RPBE//r2SCAN+rVV10 run on initially bare Si(111), with adatoms and rest atoms (2×2), after adsorbing 2.6 Br per nm², 1.53 nm² cell (remark: r2SCAN+rVV10 missed its lab check on level shifts) finished: ΔE_vac vs. the unmodified surface (referenced to the potential deep in the slab) = 0.30 eV
rev-vdW-DF2//r2SCAN+rVV10 run on initially bare 4H-SiC(11-20), after adsorbing 29.8 F per nm², 1.07 nm² cell (remark: a rebuilt layer, which a real surface needn't reach; r2SCAN+rVV10 missed its lab check on level shifts) finished: ΔE_vac vs. the unmodified surface (referenced to the potential deep in the slab) = 0.95 eV